YRh$_2$Al (Fm$\bar{3}$m) was studied in r²SCAN, where its interband ε$_2$ at 3 eV equals 11 and its interband ε$_2$ at 5 eV equals 7.0.

Ca$_3$Ir$_2$As$_4$ (C2/m) was studied in r²SCAN, where its interband ε$_2$ at 3 eV equals 9.2 and its interband ε$_2$ at 5 eV equals 7.4.

Within r²SCAN, Hf$_3$RhCu$_2$ (Cmmm) is found to have an interband ε$_2$ at 3 eV of 8.5 and an interband ε$_2$ at 5 eV of 11.

Within r²SCAN, BaMg$_6$Tl$_2$ (P4/mmm) is found to have an interband ε$_2$ at 0.5 eV of 65, an interband ε$_2$ at 0.75 eV of 46, an interband ε$_2$ at 1 eV of 31, an interband ε$_2$ at 1.25 eV of 45, an interband ε$_2$ at 1.5 eV of 29 and an interband ε$_2$ at 2 eV of 18.

Zr$_2$ZnAs (P2$_1$/m) was studied in r²SCAN, where its interband ε$_2$ at 3 eV equals 14 and its interband ε$_2$ at 5 eV equals 9.1.

Within r²SCAN+rVV10, Rb3K2BaBr6 (C2/m) is found to have an interband ε$_2$ at 3 eV of 0.11 and an interband ε$_2$ at 5 eV of 0.03.

MgZnSi (F-43m) was studied in r²SCAN, where its interband ε$_2$ at 3 eV equals 68 and its interband ε$_2$ at 5 eV equals 5.5.

SrGa$_2$Ge (Pnma) was studied in r²SCAN, where its interband ε$_2$ at 3 eV equals 18 and its interband ε$_2$ at 5 eV equals 6.5.

Within r²SCAN, Sc2Pd6Pt (Fmmm) is found to have an interband ε$_2$ at 3 eV of 16 and an interband ε$_2$ at 5 eV of 7.8.

Within r²SCAN, BiPt$_2$O$_4$ (I4$_1$/a) is found to have an interband ε$_2$ at 0.5 eV of 52, an interband ε$_2$ at 0.75 eV of 11, an interband ε$_2$ at 1 eV of 2.6, an interband ε$_2$ at 1.25 eV of 3.3, an interband ε$_2$ at 1.5 eV of 2.8 and an interband ε$_2$ at 2 eV of 3.8.

Within r²SCAN, SrPdPtGa$_2$ (P4/nmm) is found to have an interband ε$_2$ at 3 eV of 5.5 and an interband ε$_2$ at 5 eV of 4.5.

CaPd$_2$Bi (Pmmn) was studied in r²SCAN, where its interband ε$_2$ at 0.5 eV equals 30, its interband ε$_2$ at 0.75 eV equals 18, its interband ε$_2$ at 1 eV equals 16, its interband ε$_2$ at 1.25 eV equals 15, its interband ε$_2$ at 1.5 eV equals 16 and its interband ε$_2$ at 2 eV equals 17.

Within r²SCAN, PbTaS$_2$ (P6$_3$/mmc) is found to have an interband ε$_2$ at 3 eV of 8.9 and an interband ε$_2$ at 5 eV of 7.9.

Y$_2$AgSe (R$\bar{3}$m) was studied in r²SCAN+rVV10, where its interband ε$_2$ at 3 eV equals 6.2 and its interband ε$_2$ at 5 eV equals 8.3.

Within r²SCAN, Ti$_2$MoRu (P4/mmm) is found to have an interband ε$_2$ at 3 eV of 22 and an interband ε$_2$ at 5 eV of 14.

Within r²SCAN, SrAuZn$_2$Ge (I4mm) is found to have an interband ε$_2$ at 0.5 eV of 23, an interband ε$_2$ at 0.75 eV of 15, an interband ε$_2$ at 1 eV of 7.9, an interband ε$_2$ at 1.25 eV of 7.0, an interband ε$_2$ at 1.5 eV of 10 and an interband ε$_2$ at 2 eV of 17.